First-principles data

formula; symmetry; system; functional; extinction ratio of the wire-grid polariser at a wavelength of 365 nm [dB]; optical transmission through the wire-grid polarizer (WGP) at 365 nm [%]
AlB2-type yttrium diboride; -; -; Meep, on r²SCAN; 23.2; 67
Mo4Sc3; I4/mmm; gap: HSE06, wavelength: 365, period: 100, width: 30, height: 150; Meep, on PBEsol; 38.0; 66
GaHf4N2; Cmcm; -; Meep, on r²SCAN; 27.6; 65
LaNb8O14; Pbam; -; Meep, on r²SCAN; 15.1; 69